{"compound": "Si–Si bond oxidation in Si(SiH₃)₂F-SiH₃ (Si cluster model) by aqueous HO₂⁻", "system": "3 further explicit waters, etchant at 1 mol/L, multistep oxidation", "method": "DLPNO-CCSD(T)/CBS//B3LYP-D4 plus ωB97M-V/SMD solvation", "remark": "this method missed its lab check; rough, as its top isn't a saddle", "Gibbs energy of activation at 25 °C taken as the largest increase from the reactants or any preceding minimum on or off the reaction path [kJ/mol]": 30.5, "base-10 logarithm of the per-bond Eyring rate in s⁻¹ at 25 °C and an etchant concentration of 1 mol L⁻¹": 7.5}
{"compound": "single-silanol-terminated (101) surface of α-cristobalite SiO₂ with a hydroxyl density of 4.9 nm⁻²", "system": "etch step (*O)3Si(NH2) + HCl(g) → (*O)3SiCl + NH3(g) (HCl replacing NH2), 1.63 nm² cell", "method": "r2SCAN+rVV10", "remark": "not checked against measurements", "overall reaction energy (isolated reactants to isolated products) [eV]": -0.19, "E(adsorbed products) − E(separated reactants) [eV]": -0.43, "desorption energy of the gas-phase product [eV]": 0.23}
{"compound": "an O vacancy with added NH near the interface of amorphous SiO2 on amorphous InGaZnO4 (model 2)", "system": "1.2 Å into the amorphous InGaZnO4 from interface 1", "method": "r²SCAN", "remark": "one site in one model; not checked against measurements", "E_bind (>0 = bound) relative to free NH•, charge +1 before and after [eV]": 3.84, "E_bind (>0 = bound) relative to free NH•, charge 0 before and after [eV]": 5.37}
{"compound": "SiO₂/Si(110)", "system": "Si dangling bond (backed by three Si, a centre of the Pb family) near the interface, 1.0 Å into the Si from interface 1", "method": "HISS", "remark": "one site in one model; shallow levels aren't counted", "stable charge state q for E_F = E_V (Si) [e]": 1, "equilibrium charge state at E_F = E_C in Si [e]": -1}
{"compound": "reduced-density amorphous InGaZnO₄ (ρ = 5.24 g cm⁻³)", "system": "O atom (bonded to 2 Ga and 1 Zn; 3.38 Å from the defect) at interstitial H (charge -1; as H on metal; nearest metals In at 1.9 Å, In at 2.1 Å, Ga at 3.1 Å, Ga at 3.1 Å and Zn at 3.4 Å)", "method": "LAK on r2SCAN geometries", "remark": "such values missed their lab check; a learned potential made the glass; usually not the lowest form at this charge", "¹⁷O C_Q [MHz]": 5.49}
{"compound": "AlH₂(N(CH₃)₃)(ads) → AlH(N(CH₃)₃)(ads) + H(ads) on Ru(0001)", "method": "rev-vdW-DF2", "Al-H bond length in the transition state (breaking bond) [Å]": 2.55, "ν‡ (magnitude of the imaginary frequency, fixed slab) [1/cm]": 429, "transition-state net Bader charge of the adsorbate [e]": 1.16, "E_ZPE(TS) − E_ZPE(IS) [eV]": -0.06}
{"compound": "Ru adatom on the Al-terminated (111) surface of CsCl-type RuAl", "system": "ideal cut, lowest-energy termination", "method": "r²SCAN", "remark": "not checked against measurements; uses lower magnetic states in which it wasn't relaxed; this ideal face wouldn't be stable in equilibrium", "effective formation energy with chemical potentials set by the stoichiometric bulk crystal at 300 °C [eV]": 0.29}
{"compound": "ScPd2Ga", "space_group": "Fm-3m", "system": "r2SCAN structure", "method": "r2SCAN + Boltzmann transport with a constant mean free path", "remark": "this method missed its lab check; the lattice has imaginary phonons at 295 K in one or more functionals", "weak-field ordinary Hall coefficient at 295 K [×10⁻¹⁰ m³/C]": 1.04}
{"compound": "gas-phase dissociative ionization e⁻ + Si(NMe2)2(OMe) → Si(NMe2)(OMe) + NMe2⁺ + 2 e⁻", "method": "B2GP-PLYP-D3(BJ)//ωB97X-D3(BJ)", "remark": "not checked against measurements; a ground state's spin is unsure; the ion is taken intact, though it has a lower isomer", "thermodynamic threshold (T = 0 K) [eV]": 10.70}
{"compound": "O₂-on-Se defect in unsupported monolayer InSe", "method": "HSE", "most stable charge state for E_F at midgap [e]": 0.00, "single stable charge state [e]": 0.00}
{"compound": "CH₃ surface species on an WSi₂(112) slab (tetragonal, Si-terminated)", "method": "detailed balance with unit sticking on rev-vdW-DF2", "remark": "this method missed its lab check on binding energies", "desorption rate constant at 200 °C, log10(k/s⁻¹)": -13.3, "desorption rate constant at 300 °C, log10(k/s⁻¹)": -8.2, "desorption rate constant at 400 °C, log10(k/s⁻¹)": -4.7}
{"compound": "amorphous multicomponent oxide with In, Ga and Zn cations in a mole ratio of 1:1:2", "system": "random atom, defect-free", "method": "r2SCAN ΔSCF", "remark": "not checked against measurements; a learned potential made the glass", "O 1s XPS binding-energy shift from the element's mean in the defect-free film (48-site average) [eV]": -0.04, "O 1s chemical shift with respect to the average O 1s binding energy in the defect-free film, lowest of 48 sites [eV]": -0.95, "O 1s chemical shift with respect to the average O 1s binding energy in the defect-free film, highest of 48 sites [eV]": 1.47, "1σ width of the O 1s core-level shift (CLS) distribution for 48 sites [eV]": 0.43, "average O 1s BE shift for the 4 sites with 2 Ga and 1 Zn nearest neighbors (vs. the O mean in the defect-free film) [eV]": 0.31, "average O 1s BE shift for the 4 sites with 1 Ga and 2 Zn nearest neighbors (vs. the O mean in the defect-free film) [eV]": -0.18}
{"compound": "gas-phase reaction Lu(OiPr)3 → LuH(OiPr)2 + Me2CO", "method": "ωB97M(2)//PBE0-D3(BJ)", "remark": "not checked against measurements; the saddle lies below the separated products", "ΔH‡_298K for a single step [kJ/mol]": 103.7}
{"compound": "[In(H₂O)₆]³⁺(aq) + NO₃⁻(aq) ⇌ [In(NO₃)(H₂O)₅]²⁺(aq) + H₂O", "system": "ligand, in any protonation state: nitrate", "method": "r2SCAN-D4/SMD//B3LYP-D4 with no outer waters", "remark": "the same calculation in ωB97M-V/SMD missed its lab check; the method's mean absolute error on like measurements is 8.8 log units", "log10 of the association constant at 25 °C": 3.5}
{"compound": "gas-phase DEA reaction SeOF + e⁻ → SeF⁻ + O", "method": "ωB97M-V//ωB97X-D3(BJ)", "remark": "not checked against measurements", "thermodynamic threshold (T = 0 K) [eV]": 2.05}
{"compound": "a free-standing (001) film of 6 cation layers cut from polar orthorhombic (Pca21) ZrO2", "system": "polar axis c, in-plane lattice relaxed, with areas as cut, with 1 × (OH⁻ added on the positive face and H⁺ added on the negative face) per 27 Å² cell", "method": "r2SCAN+rVV10", "remark": "not checked against measurements; sensitive to the arrangement of H; the k-mesh can miss a band edge", "ionisation energy E_I on the P+ side [eV]": 6.41, "ionisation potential at the negatively polarised face [eV]": 6.40, "E_ea (positively polarised face) [eV]": 2.74, "electron affinity of the negative polar surface [eV]": 2.73, "computed energy band gap (counting any surface states) [eV]": 3.7}